Calculated properties

We ran HISS on a C–C defect pair (C_{Si}–C_{Si}) in diamond cubic elemental silicon (net spin 1 μB at charge -1 and 0 μB at charge -2) (remark: the pair isn't bound at some charges; from an extrapolated curve; such barriers missed their lab check, and real ones can be far lower) and found that its classical capture barrier from the configuration-coordinate curves (hole capture at charge -2) is 2.28 eV.
We ran r²SCAN on a vacancy–C defect pair (V_{O}–C_{O}) in monoclinic hafnium(IV) oxide in P21/c (on the O site with 4 Hf neighbours at a mean 2.20 Å and the O site with 3 Hf neighbours at a mean 2.08 Å, net spin 1 μB at charge +1 and 0 μB at charge 0) (remark: one charge is never the lowest (negative U); such barriers missed their lab check, and real ones can be far lower) and found that its classical capture barrier from the configuration-coordinate curves (electron capture at charge +1) is 1.01 eV and its Marcus capture barrier (electron capture at charge +1) is 1.06 eV.
We ran HSE06 on Pb on Ga's site in beta-Ga2O3 in C2/m (on the Ga site with 6 O neighbours at a mean 2.00 Å, net spin 1 μB at charge 0 and 0 μB at charge -1) (remark: one charge is never the lowest (negative U); such barriers missed their lab check, and real ones can be far lower) and found that its classical capture barrier from the configuration-coordinate curves (electron capture at charge 0) is 0.01 eV and its Marcus capture barrier (electron capture at charge 0) is 0.01 eV.
We ran HSE06 on C on Al's site next to a vacancy of O in α-Al2O3 in R-3c (net spin 1 μB at charge +2 and 0 μB at charge +1) (remark: one charge is never the lowest (negative U); a lower electronic state was found; one vibration describes it poorly; such barriers missed their lab check, and real ones can be far lower) and found that its classical capture barrier from the configuration-coordinate curves (electron capture at charge +2) is 2.16 eV, its Marcus capture barrier (electron capture at charge +2) is 0.57 eV, its classical capture barrier from the configuration-coordinate curves (hole capture at charge +1) is 0.02 eV and its Marcus capture barrier (hole capture at charge +1) is 0.00 eV.
We ran HISS on a Li–Mg defect pair (Li_{i}–Mg_{Si}) in alpha-quartz silicon(IV) oxide in P3221 (net spin 2 μB at charge +1 and 1 μB at charge 0) (remark: the spin is unsure; from an extrapolated curve; such barriers missed their lab check, and real ones can be far lower) and found that its classical capture barrier from the configuration-coordinate curves (hole capture at charge 0) is 0.02 eV.
We ran HISS on substitutional Ir on the Zr site (Ir_{Zr}) in m-zirconium(IV) oxide (net spin 4 μB at charge +3 and 3 μB at charge +2) (remark: the spin is unsure; the host also self-traps holes; such barriers missed their lab check, and real ones can be far lower) and found that its classical capture barrier from the configuration-coordinate curves (hole capture at charge +2) is 0.06 eV and its Marcus capture barrier (hole capture at charge +2) is 0.06 eV.
When substitutional Sb on the Hf site (Sb_{Hf}) in ordered Hf0.5Zr0.5O2 in Pc (net spin 1 μB at charge 0 and 0 μB at charge -1) is calculated with DD-r2SCAN (remark: one charge is never the lowest (negative U); such barriers missed their lab check, and real ones can be far lower), the classical capture barrier from the configuration-coordinate curves (electron capture at charge 0) is 0.72 eV and the Marcus capture barrier (electron capture at charge 0) is 0.63 eV.
When a vacancy–Hf defect pair (V_{N}–Hf_{Al}) in 2H-aluminium nitride (net spin 1 μB at charge +3 and 0 μB at charge +2) is calculated with HSE06 (remark: the pair isn't bound at some charges; such barriers missed their lab check, and real ones can be far lower), the classical capture barrier from the configuration-coordinate curves (hole capture at charge +2) is 0.08 eV and the Marcus capture barrier (hole capture at charge +2) is 0.08 eV.
We ran HISS on a vacancy–B defect pair (V_{N}–B_{Ga}) in wurtzite gallium mononitride in P63mc (net spin 1 μB at charge +2 and 0 μB at charge +1, in a metastable form at charge +1) (remark: one charge is never the lowest (negative U); from an extrapolated curve; such barriers missed their lab check, and real ones can be far lower) and found that its classical capture barrier from the configuration-coordinate curves (electron capture at charge +2) is 0.88 eV.
When substitutional vanadium on the Si site in β-carborundum (net spin 0 μB at charge +1 and 1 μB at charge 0) is calculated with DD-r2SCAN (remark: such barriers missed their lab check, and real ones can be far lower), the classical capture barrier from the configuration-coordinate curves (electron capture at charge +1) is 0.62 eV, the Marcus capture barrier (electron capture at charge +1) is 0.62 eV, the classical capture barrier from the configuration-coordinate curves (hole capture at charge 0) is 0.71 eV and the Marcus capture barrier (hole capture at charge 0) is 0.63 eV.